First-principles data

Within DFT-r2SCAN, PdPtCuAg in R3m is found to have a mean interband ε″ (800–2500 nm) of 26.